DFT results

r2SCAN meta-GGA predicts that Pd3Te2 (space group I4132) has an energy of formation of -0.22 eV/atom.

HSE06 hybrid DFT gives ScVO3 (space group Pnma) an energy of formation of -3.21 eV/atom.

r2SCAN+rVV10 gives NiAs-type ZrTe an energy of formation of -0.99 eV/atom.

r2SCAN+rVV10 gives Sr3P2H4 (space group C2/m) an energy of formation of -0.81 eV/atom.

r2SCAN meta-GGA gives Pd7Lu (space group Fm-3m) an energy of formation of -0.46 eV/atom.

HSE06+D3 predicts that Bi4Te3Se3 (space group R3m) has an energy of formation of -0.35 eV/atom.

HSE06 hybrid DFT gives PbRa2O4 (space group I4/mmm) an energy of formation of -1.89 eV/atom.

r2SCAN+rVV10 gives Sn9PtCs4 (space group P4/nmm) an energy of formation of -0.32 eV/atom.